Calculated properties

| crystal | system | functional | closest bonding distance of adsorbate S to surface Zr [Å] | shortest donor-H-to-acceptor distance in O-H···S hydrogen bonds from the surface [Å] |
|---|---|---|---|---|
| EtSH adsorbed on hydroxylated monoclinic ZrO2(001), with 7.5 bridging OH per nm² | undissociated, 0.93 molecules/nm² | r2SCAN+rVV10 | 2.91 | 2.54 |